Simulation summary

| formula | symmetry | case | functional | remark | result |
|---|---|---|---|---|---|
| MgHg2Se2S | Cmc21 | - | r2SCAN+rVV10 | - | shear modulus of elasticity 14 GPa; modulus of elasticity in tension 39 GPa |
| Y₁₀Pb₄C₃ | I4/mmm, No. 139 | - | r²SCAN | - | ρ 6.89 g/cm^3; formation energy ΔEcp relative to the most competing phases 0 meV per atom; cohesive energy per atom 5.17 eV per atom; density of states at the Fermi level 0.38 per eV per atom |
| L21 Fe₂VGa | - | - | DFT-LDA | - | ρ 8.84 g/cm^3; formation energy ΔEcp relative to the most competing phases -128 meV per atom; density of states at the Fermi level 0.10 per eV per atom |
| Ni₂ZrGe | Pnma, No. 62 | slab: large | r²SCAN | - | *H₂O adsorption energy ΔE from r2SCAN -1.17 eV; *NH₃ adsorption energy ΔE from r2SCAN -1.31 eV; E_ads(H₂O) − E_ads(NH₃) (r2SCAN) 0.14 eV |
| (310)-oriented rock-salt TiC surface | Fm3̄m, No. 225 | - | r²SCAN | on (310), O next to Ti, H to C | energy of dissociatively adsorbed H₂O with adjacent fragments, using the r²SCAN functional -2.41 eV |
| Mn2TeO6 | P42/mnm | - | HSE | - | magnetic moment 0.00 μB per atom |
| MgCdSe₂ | Pna2₁, No. 33 | - | r²SCAN | - | ΔHf -1.12 eV per atom |
| BaSr2O3 | P-3m1 | - | r2SCAN+rVV10 | - | shear modulus of elasticity 51 GPa; modulus of elasticity in tension 129 GPa |